Calculated properties

Calculations on titanium(IV) nitride (Ti3N4) (space group C2/m, no. 12) with r2SCAN yield a magnetic moment per atom of 0.00 μB/atom.

Calculations on the zirconium ruthenium osmium telluride Zr8Ru7OsTe8 (space group F-43m, no. 216) with r2SCAN yield a magnetic moment per atom of 0.00 μB/atom.

Calculations on the lanthanum zinc nickel oxide La2ZnNiO6 (space group P21/c, no. 14) with HSEsol yield a magnetic moment per atom of 0.00 μB/atom.

Calculations on Sc24PoTe12S23 (space group Pmm2) with HSEsol yield a magnetic moment per atom of 0.00 μB/atom.

Calculations on KZr8Ge8Sb4Te4 (space group Cmmm, no. 65) with r2SCAN+rVV10 yield a magnetic moment per atom of 0.00 μB/atom.

With r2SCAN, we obtain for the indium hafnium tantalum nitride In2Hf2Ta2N3 (space group P-3m1, no. 164) a magnetic moment per atom of 0.00 μB/atom.

With r2SCAN, we obtain for Hf5N6 (space group P-3m1) a magnetic moment per atom of 0.00 μB/atom.

With r2SCAN, we obtain for sodium ditungstate (Na2W2O7) (space group Cmc21, no. 36) a magnetic moment per atom of 0.00 μB/atom.